Simulation summary

SnPtTh (P6₃mc) by r2SCAN => crystal density 12.33 g/cm^3, E_coh 6.04 eV/atom, density of states at the Fermi energy 0.099 per eV per atom
Sn₂Pd₂Ba (P4/nmm) by PBEsol => crystal density 8.22 g/cm^3, density of states at the Fermi energy 0.58 per eV per atom